First-principles data

formula, space group, case, functional, remark, substitution energy E_sub [eV]
Ir6RhV, P4/mmm, "Nb on the vanadium site, sublattice concentration 1/4", PBEsol, -, -0.2
OSc3, R-3c, "Lu on the Sc site, sublattice concentration 1/24", PET-OMat-S (machine-learned potential), -, 0.1
kawazulite (Bi2SeTe2), -, "Cd on the Bi site, sublattice concentration 1/14", r2SCAN+D3(BJ), -, 0.4
L12 Rh3V, -, "Sb on the vanadium site, sublattice concentration 1/8", PBEsol, -, 0.5
C40 CrSi2, P6222, "Te substituting for Si, 1 in 18", LDA, doubtful: it includes the strain energy of another functional's geometry, 4.9
AuBa2Sb, P4/mmm, "Ca on the Ba site, sublattice concentration 1/16", PET-OMAD-S (machine-learned potential), -, 0.1
ordered InAs0.4Sb0.6, Cm, "Si on the Sb site (site 2 of 3), sublattice concentration 1/9", PET-MAD-S 1.6 (machine-learned potential), -, 1.1
La2RuCo3, P63/mmc, "Ir substituting for Ru, 1 in 6", r2SCAN+SOC, -, -1.0
As2GaIn3P2, R3m, "Sb on the As site (site 3 of 4), sublattice concentration 1/12", LDA, doubtful: it includes the strain energy of another functional's geometry, 0.6
C2SiTi3, P63/mmc, "Zn on the Ti site (6-fold site), sublattice concentration 1/24", PBEsol, -, 5.4
ordered In0.5Ga0.5N, Cm, "C on the N site (site 8 of 8), sublattice concentration 1/16", PBEsol, -, 3.2
CaO4W, C2/c, "Re on the W site, sublattice concentration 1/4", r2SCAN+rVV10, -, 3.1
CaGe2, P-3m1, "Sr on the Ca site (7-fold site), sublattice concentration 1/12", PET-OMat-S (machine-learned potential), -, 0.0
Al2As3In, Cc, "Pb on the Al site (site 1 of 2), sublattice concentration 1/12", HSE06, doubtful, 2.3
CaNb6Sn6, P6/mmm, "In substituting for Sn (site 1 of 3), 1 in 12", PET-OMat-S (machine-learned potential), -, 0.5
BiSb3Y4, Pm-3m, "Te on the Bi site, sublattice concentration 1/4", r2SCAN, doubtful, -1.2